First-principles data

- Fe2CoCu (space group P4/mmm): r2SCAN bulk modulus 175 GPa